Simulation summary

compound & system & functional & remark & result \\
\hline
TiN(111) covered by 2/3 ML O + 1/3 ML OH, both on the N sites that continue the bulk lattice & surface O atom (bonded to 3 Ti, and to Hf of the adsorbate; level with the adsorbate-free surface's top heavy atom; one of 3 alike) beside the adsorbed product of the step O-H* + HfCl4 → O-HfCl3* + HCl, surface coverage 1.08 nm⁻² & r²SCAN+rVV10 & an idealized termination; the product may have lower forms & shortest O–Ti bond length 2.04 angstrom; largest bond length d(O–Ti) 2.07 angstrom; length of the O-Hf bond to the adsorbed species 2.24 angstrom \\
clean anatase TiO$_2$(001) & surface O atom (bonded to 2 Ti; level with the surface's top heavy atom; one of 9 alike) & r²SCAN+rVV10 & the real surface's full reconstruction is left out & shortest O–Ti bond length 1.74 angstrom; largest bond length d(O–Ti) 2.20 angstrom \\